Calculated properties

HISS predicts that a Ge vacancy near the GeO2/Ge(001) interface (0.1 Å into the amorphous GeO2 from interface 2, at a site bonded to 1 Ge + 3 O) (remark: one site in one model; one charge is only metastable; includes a wider rearrangement of the stack; not converged with the cell's size; the same calculation in HSE06 missed its lab check) has an energy of the +2/0 charge transition level above the valence-band maximum of germanium of -0.51 eV. r²SCAN gives interstitial H near the interface of HfO2 on Ge(001) (1.4 Å into the amorphous HfO2 from interface 2, the lower (001) face of Ge against HfO2, bonded to 1 O at charge +1, bonded to 2 Hf at charge -1) (remark: one site in one model; one charge is only metastable; includes a wider rearrangement of the stack; its depth differs with its charge; the same calculation in HSE06 missed its lab check) an energy of the +1/-1 charge transition level above the valence-band maximum of germanium of 1.78 eV. HISS predicts that interstitial H near the interface of SiO2 on Ge(001) (2.4 Å into the amorphous SiO2 from interface 2, bonded to 1 O at charge +1, bonded to 1 H at charge -1) (remark: one site in one model; one charge is only metastable; the defect moves or rebonds away from this site; its depth differs with its charge; the same calculation in HSE06 missed its lab check) has an energy of the +1/0 charge transition level above the valence-band maximum of germanium of 1.17 eV.